Simulation summary

Crystal & Case & Functional & Formation energy from the elements [eV atom⁻¹] \\
\hline
3R-indium zinc sulfide & 2D sheet, 1 ML & PBE+D3 & -0.62 \\